the reaction WOCl4* + Si* → WOCl3* + SiCl* on Si-terminated tetragonal WSi2(112) precovered with 12.1 O per nm², 1.24 nm² cell by rev-vdW-DF2 (remark: this method missed its lab check on clean surfaces' barriers; the surface itself rearranges; the layer rearranges into a higher form than its reference, and a lower one may exist; an adsorbed state may be short-lived; the barrier may be far too high, as the path may not begin at the reactant's lowest pose; may include a further rebuilding of the surface; a lower path may have been missed) => reverse activation barrier from the separately adsorbed products 4.03 eV